According to rev-vdW-DF2, SiHCl adspecies on the Si termination of Mo₃Si(110) (remark: this method missed its lab check; some starts fell apart, so it may be short-lived) has a formation energy (gas-phase references: SiH₄, HCl, H₂) of -1.80 eV.